Within r2SCAN, Ba$_2$LaTaO$_6$ (barium lanthanum tantalum oxide) (space group No. 14) (under biaxial strain of +2.4% in the (010) plane, other dimensions fixed) (remark: doubtful: two programs disagree under PBEsol) is found to have an energy relative to the unstrained cell of 15.86 meV/atom.